hydrogen-covered 4H-SiC(0001̄), neutral N atom on C's site, cell cross-section 0.98 nm² parallel to the surface / RPBE//r2SCAN+rVV10 (remark: r2SCAN+rVV10 missed its lab check; its electronic state is in doubt) / segregation energy from the fifth atomic layer to the top atomic layer (negative if favourable) 0.62 eV
H-covered 4H-SiC(11-20), neutral B atom on Si's site, 1.07 nm² cell / r2SCAN+rVV10 (remark: this method missed its lab check; may include the trapping of the dopant's carrier) / segregation energy from the fifth atomic layer to the top atomic layer (negative if favourable) -0.74 eV / segregation energy from the fifth atomic layer to the third atomic layer (negative if favourable) 0.01 eV / segregation energy from the fifth atomic layer to the fourth atomic layer (negative if favourable) -0.01 eV / segregation energy from the fifth atomic layer to the top atomic layer, with that site's H gone to the gas as ½ H2 (negative if favourable) -2.05 eV
hydrogen-covered (0001) surface of 4H-SiC, neutral Ga atom on Si's site, calculated in a cell of 0.98 square nanometers / r2SCAN+rVV10 (remark: this method missed its lab check; a state is metallic, and so sensitive to the k-mesh) / segregation energy from the fifth atomic layer to the top atomic layer (negative if favourable) 0.11 eV / segregation energy from the fifth atomic layer to the third atomic layer (negative if favourable) 0.03 eV / segregation energy from the fifth atomic layer to the top atomic layer, with that site's H gone to the gas as ½ H2 (negative if favourable) -0.86 eV
clean AlN(11-20), neutral In atom on Al's site, 1.07 nm² cell / RPBE//r2SCAN+rVV10 (remark: r2SCAN+rVV10 missed its lab check) / segregation energy from the fifth atomic layer to the top atomic layer (negative if favourable) -0.93 eV / segregation energy from the fifth atomic layer to the second atomic layer (negative if favourable) -0.10 eV / segregation energy from the fifth atomic layer to the third atomic layer (negative if favourable) -0.10 eV / segregation energy from the fifth atomic layer to the fourth atomic layer (negative if favourable) 0.02 eV
bare GaAs(111)A-(2×2), neutral Si atom on Ga's site, cell cross-section 1.66 nm² parallel to the surface / HSE06-D3(BJ)//r2SCAN+rVV10 (remark: r2SCAN+rVV10 missed its lab check) / segregation energy from the fifth atomic layer to the top atomic layer (negative if favourable) -0.46 eV / segregation energy from the fifth atomic layer to the third atomic layer (negative if favourable) -0.24 eV